First-principles data

trigonal VMgNaCl₆ [P3̄1c] | DFT-HSE06 | computed minimum direct band gap: 3.00 eV